DFT results

HSE06 hybrid DFT predicts that monoclinic ordered In$_{0.75}$Al$_{0.25}$N (Cm) has a theoretical least direct gap of 1.41 eV and a theoretical band gap with spin-orbit coupling of 1.41 eV.